Simulation summary

Ba3HfNb2O9 [P4/mmm, No. 123] by PW91 (remark: doubtful: it includes the strain energy of another functional's geometry) → formation energy from the elements -3.2 eV atom⁻¹
MoSeTe [P-6m2, No. 187] by LDA → hole conductivity effective mass (directional harmonic mean) 0.793 m₀
MnZnTe2 [P-4m2, No. 115] by PBE (remark: not the ground state) → highest spin magnetic moment among all atomic sites 4.200 Bohr magnetons
Hf2PbSiO8 [I-4m2] by PBE → crystallographic density D_x 7.944 g/cm^3, mean nearest-neighbor separation 1.893 Å, lattice parameter a 6.785 Å, c-axis length 6.540 Å, ⟨d_NN⟩ (Pb site, 4-fold coordination) 2.028 Å
ReTe2, ultrathin sheet by RPBE → mean density of states in a window of roughly ±0.2 eV centred on E_F 0.658 states/eV per atom
monoclinic LiYO2 [P21/c, No. 14], +1.2% biaxial strain in the (001) plane by vdW-DF-cx → calculated bandgap 4.1 eV
Sn3PbO4, ultrathin sheet, +0.8% uniaxial strain in its plane, at right angles to a shortest lattice vector by PET-MAD-S 1.6 (machine-learned potential) (remark: without LO-TO splitting) → highest optical phonon frequency at Γ 539 cm-1
Sc3GaN4 [C2/m, No. 12], on the lattice of Sc3InN4 by PBEsol → effective mass of electrons 0.35 m₀